Computed values

the reaction Si3H8* + F* → SiH3SiH2SiH2* + HF* on Si-terminated tetragonal WSi2(112) precovered with 14.5 F per nm² (1.24 nm² cell) was studied in rev-vdW-DF2 (remark: the layer has a lower arrangement that the search missed; the surface itself rearranges; the layer rearranges into a lower form than its reference; may include a further rebuilding of the surface), where its Si-H distance in the transition state (breaking bond) equals 1.86 Å, its H-F distance in the transition state (forming bond) equals 1.24 Å, its magnitude of the transition state's imaginary frequency (rigid slab) equals 956 cm-1, its net Bader charge on the adsorbate in the transition state equals -0.16 e and its zero-point correction to the forward barrier equals -0.08 eV.